First-principles data

Crystal  Symmetry  System  Theory  Remark  Local Arrhenius slope at 300 °C, as an activation energy, of the net-transport (not tracer) diffusivity of Al [eV]  log10 of the mass-transport (non-tracer) diffusion coefficient of Al in cm²/s at 100 °C  log10 of the mass-transport (non-tracer) diffusion coefficient of Al in cm²/s at 300 °C  log10 of the mass-transport (non-tracer) diffusion coefficient of Al in cm²/s at 400 °C  Diffusion prefactor D0 for net transport of aluminum, not tracer [cm²/s]
IrAl  Pm-3m  stoichiometric crystal  PBEsol + transition-state theory with r²SCAN vibrations  the same calculation in r2SCAN missed its lab check on diffusion in compounds; pairs of vacancies form at almost no cost in this crystal; a lower path may exist  2.55  -37.3  -25.2  -21.9  0.002